We ran r2SCAN with HSE06 band edges on an O monovacancy (VO) in MoAl6Cd4O16 [I-43m] (24g site at (0.14, 0.14, 0.57)) (remark: further charges may be stable) and found that its unpaired electrons (charge +2) is 0.00, its unpaired electrons (charge +1) is 1 and its unpaired electrons (charge 0) is 0.00.

When a (100)-oriented SnCu2BaSe4 surface [Ama2] (outermost layer half a layer of Ba, subsurface Se) is calculated with r2SCAN+rVV10, the surface energy is 0.6 J/m2.